First-principles data

At the PET-MAD-S 1.6 (machine-learned potential) level, CsGaO2 (space group Fd-3m) (at 10 GPa) shows a volume per atom of 17.0 Å³ per atom.

According to GGA-PBE, delta-MoN (space group P63mc) (-0.5% biaxial strain in the (0001) plane) has a N(E) within ~0.4 eV of E_F of 0.413 states/eV per atom, an E_strained − E_unstrained of 0.934 meV/atom and a half-trace of the in-plane stress tensor (compression negative) of -2.971 GPa.

At the GGA-PBEsol level, a freestanding sheet of MoTiSe3Te (on the lattice of ZrTiSe3Te) (remark: doubtful) shows an electron work function of 5.06 eV.

At the SevenNet-0 (machine-learned potential) level, Sr2ZrNbO6 (space group P4/mmm) shows an enthalpy of formation of -2.98 eV per atom.

According to GGA-PBEsol, Al4NPSb2 (space group R3m) (at 0.5 GPa) has a N(E) within ~0.2 eV of E_F of 0.195 states/eV per atom.

According to GGA-PBEsol, ordered Sn0.125Si0.875 (space group R3) (-4.5% biaxial strain in the (11-20) plane) has an E_strained − E_unstrained of 46.44 meV/atom and a half-trace of the in-plane stress tensor (compression negative) of -8.332 GPa.

At the MACE-MPA-0 (machine-learned potential) level, Sr2HfMnO6 (space group P4/mmm) (remark: not the ground state) shows a volume per atom of 13.0 Å³ per atom.

At the HSE level, Sc2InGaO6 (space group R3) (+0.5% biaxial strain in the (0001) plane) shows a calculated energy gap of 4.58 eV.

According to GLLB-SC, BaPbTi2O6 (space group I4mm) (+2% biaxial strain in the (110) plane) has a calculated energy gap of 3.74 eV.

At the GGA-PBE level, FeCoPtNi (space group Pmmm) (+2% biaxial strain in the (001) plane, other dimensions held) shows a N(E) within ~0.2 eV of E_F of 0.747 states/eV per atom, a spin polarization ratio near the Fermi energy of -55.61 %, a maximum local spin moment of 2.952 μ_B, an E_strained − E_unstrained of 13.82 meV/atom and a half-trace of the in-plane stress tensor (compression negative) of 8.322 GPa.

According to SevenNet-0 (machine-learned potential), Pb2HfTiO6 (space group R3m) has a relative total energy (Amm2 phase taken as zero) of 1.24 meV/atom.

According to r²SCAN, Sr2Cr3MnO8 (space group P21) has a maximum local spin moment of 4.410 μ_B.

According to GGA-PBE, Ag2AuNbO4 (space group P-6m2) (on the lattice of Na2AuNbO4) has a nearest-neighbor distance averaged over all atoms of 2.111 Å and a ⟨d_NN⟩ (Ag site, 3-fold coordination) of 2.454 Å.

According to PET-OMAD-S (machine-learned potential), Mg5S3Se2 (space group I-4m2) has a Voigt–Reuss–Hill shear modulus of 14.96 GPa, an aggregate Young's modulus Y (VRH) of 40.92 GPa, a C11 of 77.05 GPa, a C12 of 32.35 GPa, a C13 of 45.92 GPa and a C33 of 62.04 GPa.

At the GGA-PBEsol level, ordered Ge0.5Si0.5O2 (space group P21) (+1% biaxial strain in the (001) plane) shows an average electron effective mass of 0.54 m0.

According to r²SCAN, Mn6SSe4Te (space group P3m1) (on the lattice of Zn6SSe4Te) has a net magnetization of 2.48 μ_B/atom.

In the lab, unstrained TiO2 (anatase, I41/amd) shows a smallest direct gap of 3.5 eV. According to HSE, TiO2 (space group P21/c) (on the lattice of HfO2) (remark: doubtful: a control may not isolate what it is meant to, or may not be quite as described) has a calculated smallest direct gap of 4.258 eV.

At the r²SCAN level, marcasite-type RuP2 (+1% uniaxial strain along [100]) shows a lowest Γ-point phonon frequency excluding acoustic modes (imaginary reported as negative) of 195.6 cm⁻¹.

At the rSCAN level, Al4SbAs3 (space group P-43m) shows a C44 of 52.89 GPa, a polycrystalline Poisson's ratio ν (Hill average) of 0.252, a H_V (empirical estimate) of 6.240 GPa, a speed of sound (longitudinal, polycrystalline) of 5.683 km s⁻¹, an isotropic aggregate V_S of 3.272 km s⁻¹ and a Debye temperature from elastic constants of 372.8 K.

At the GGA-PBE level, LaY5O9 (space group Cm) (+1.6% biaxial strain in the (001) plane) shows a maximum distance from La to its first-shell neighbors of 2.855 Å and an ε_zz (z normal to the (001) plane) of -0.979 %.

At the rev-vdW-DF2 level, SnGePb8 (space group R3m) shows a N(E) within ~0.2 eV of E_F of 0.282 states/eV per atom.

According to SevenNet-0+D3(BJ) (machine-learned potential), vacancy-ordered double perovskite Rb2SnBr6 (space group Fm-3m) (at 1 GPa) has a volume per atom of 31.5 Å³ per atom.

At the GGA-PBEsol level, Ge7SeTe6 (space group R3) (-2.4% biaxial strain in the (0001) plane) shows a volume per atom of 24.9 Å³ per atom.

At the r²SCAN level, Pb2TiSnO6 (space group P4/mmm) shows a reciprocal of the direction-averaged inverse hole effective mass of 0.504 m0.

Measurements on ZrO2 (tetragonal, P42/nmc) find a smallest direct gap of 5.87 eV (film, nanostructure, 5 nm layers in Al2O3 nanolaminate, Al2O3 absorption subtracted, optical transmission and reflection). At the revPBE level, ZrO2 (space group P42/nmc) shows a calculated smallest direct gap of 4.169 eV.

According to WC, B2AsSb (space group P-4m2) (+2% biaxial strain in the (001) plane) (remark: without LO-TO splitting) has an ω_max(Γ) of 648 cm⁻¹.

At the GGA-PBE level, LaYO3 (space group P-3m1) (+0.5% biaxial strain in the (10-10) plane) shows a calculated smallest direct gap of 3.984 eV.

At the r²SCAN level, In5AlN6 (space group Cm) shows a density of 6.461 g/cm^3, a nearest-neighbor distance averaged over all atoms of 2.068 Å, a cell parameter a of 15.10 Å, a b lattice parameter of 3.452 Å, a c-axis length of 6.943 Å and a lattice parameter β (conventional cell) of 103.3 degrees.

Measurements on HfSiO4 (phase not stated) find an electronic permittivity of 3.8. At the GGA-PBEsol level, HfSiO4 (space group Cmmm) shows a lowest Γ-point phonon frequency excluding acoustic modes (imaginary reported as negative) of 141.8 cm⁻¹ and a mean clamped-ion dielectric constant of 4.319.

According to GGA-PBE, SnSSe (space group Cc) (-0.8% uniaxial strain along [010]) has an average electron effective mass of 0.32 m0.

According to PET-OMat-S (machine-learned potential), Cs4RhCuC4 (space group P-3m1) (+4.5% biaxial strain in the (11-20) plane, other dimensions held) has an E_strained − E_unstrained of 37.27 meV/atom and a half-trace of the in-plane stress tensor (compression negative) of 4.013 GPa.

At the LDA level, Hf2WVO8 (space group Cmmm) (+2% biaxial strain in the (100) plane) shows a N(E) within ~0.4 eV of E_F of 0.518 states/eV per atom, a spin polarization ratio near the Fermi energy of 47.45 % and a maximum local spin moment of 2.295 μ_B.